| compound | space group | system | functional | result |
|---|---|---|---|---|
| Hf2Ni3Si4 | Cmce, no. 64 | (101) facet, top layer Hf, then Si | r²SCAN | outward displacement of the outermost Hf atoms relative to the slab centre -0.15 Å |
| MgRh4 | I4/m, no. 87 | (121) facet, top layer MgRh4, then MgRh4 | r²SCAN | outward displacement of the outermost Rh atoms relative to the slab centre -0.10 Å; outward displacement of the outermost Mg atoms relative to the slab centre 0.29 Å |